Calculated properties

Compound	Space group	Theory	Remark	Result	observed
rhombohedral sodium yttrium sulfide (10-14)/hexagonal molybdenum diselenide (0001) interface	-	r²SCAN+rVV10 with HSE06 band edges	-	valence offset (film less substrate) -0.456 eV; conduction offset (film less substrate) 1.32 eV	-
orthorhombic dicalcium stannide (100)/orthorhombic Ag₂BaSnS₄(001) interface	-	r²SCAN+rVV10	-	work of separation 1.25 J/m²; shortest distance across 2.64 Å; interface dipole -1.64 eV	-
tetragonal germanium dioxide (110)/cubic cesium chloride (110) interface	-	r²SCAN+rVV10 with HSE06 band edges	-	valence offset (film less substrate) -0.635 eV; conduction offset (film less substrate) -3.47 eV	-
stack of two TiVSe₄ monolayers	-	r²SCAN+rVV10	-	normal stiffness 65.5 GPa/nm; shear stiffness 23.6 GPa/nm; gap between the layers' outermost nuclei 3.04 Å	-
gold(111)/β-YF3-structured yttrium fluoride (010) interface	-	r²SCAN+rVV10 with HSE06 band edges	-	electron barrier 4.51 eV	-
bilayer TiSe3	-	r²SCAN+rVV10	-	normal stiffness 62.9 GPa/nm; shear stiffness 15.2 GPa/nm; gap between the layers' outermost nuclei 3.19 Å	-
WC-type zirconium monotelluride (10-10)/monoclinic arsenic trisulfide (010) interface, coincidence cell 2	-	r²SCAN+rVV10	-	shortest distance across 3.43 Å; interface dipole -0.0740 eV	-
cubic germanium(110)/cubic aluminum phosphide (110) interface	-	r²SCAN+rVV10	-	work of separation 2.26 J/m²; shortest distance across 2.36 Å; interface dipole 0.353 eV	-
In0.875Al0.125P/In0.875Ga0.125P on InP(001)	-	HSE06 with spin–orbit coupling	-	electron barrier from the first layer into the second -0.163 eV; hole barrier from the first layer into the second -0.0643 eV; calculated first layer's gap 1.57 eV; calculated second layer's gap 1.35 eV	-
trigonal zirconium diselenide (0001)/cubic sodium sulfide (111) interface	-	r²SCAN+rVV10 with HSE06 band edges	-	valence offset (film less substrate) -0.404 eV; conduction offset (film less substrate) -3.14 eV	-
ruthenium(0001)/titanium dioxide (101) (anatase type) interface	-	r²SCAN+rVV10 with HSE06 band edges	-	electron barrier 0.231 eV	Ru on TiO2 (rutile): Schottky barrier for electrons = 0.1 eV (n-type, in air)
CdTeI	#12	r²SCAN+rVV10	-	formation energy -0.50 eV/atom	-
rhombohedral Te₄O₉(0001)/monoclinic Ga₄GeO₈(20-1) interface	-	r²SCAN+rVV10	-	work of separation 0.253 J/m²; shortest distance across 2.73 Å; interface dipole 0.236 eV	-
copper(I) azide	#141	DD-r²SCANH with spin-orbit coupling	-	excess of the least direct gap over the band gap by DD-r2SCANH 0.00 eV	-
junction between gallium nitride and Ga₀.₉₃₇₅In₀.₀₆₂₅N on GaN(10−10)	-	HSE06 with spin–orbit coupling	-	electron barrier from the first layer into the second -0.156 eV; calculated first layer's gap 3.22 eV; calculated second layer's gap 2.99 eV	-
bcc chromium(110)/cubic gallium arsenide (110) stack	-	r²SCAN+rVV10 with HSE06 band edges	this method failed a lab check: a barrier's change between two metals on one substrate	electron barrier 0.339 eV; hole barrier 0.967 eV	Cr on GaAs: Schottky barrier for electrons = 0.82 eV (300 K, n-type, highest reported value), Schottky barrier for holes = 0.56 eV (p-type, I-V)